- Cu (Fm-3m), Ag-O pair (Ag on Cu's site and interstitial O), 108-site supercell, 3.01 Å apart, sharing 3 host neighbours, O beside 6 Cu: r2SCAN minimum O-Cu distance 1.97 Å